Calculated properties

crystal	case	method	remark	result
α-cristobalite SiO2 (101) with silanol number αOH = 4.9 nm⁻² (single silanols)	C atom (bonded to 3 H and C; one of 6 alike) of intact adsorbed Al(OiPr)3, areal coverage of 0.61 per square nanometer	HSE06 ΔSCF on r2SCAN+rVV10 geometries	its lab check passed, but had no case like this	C 1s core-level binding energy (CLBE, from the surface's pre-adsorption vacuum level, aligned to one measured peak) 289.80 eV
Ru(0001) (clean surface)	C atom (in C2H6Pt; bonded to 3 H and Pt; one of 2 alike) of reacted Pt(MeCp)Me3 (split into C2H6Pt (on Ru), C6H7 (on Ru) and CH3 (on Ru)), areal coverage of 0.99 per square nanometer	PBEsol ΔSCF on r2SCAN+rVV10 geometries	its lab check passed, but had no case like this; other products may be lower	C 1s core-level binding energy relative to EF (calibrated against one experimental peak) 283.39 eV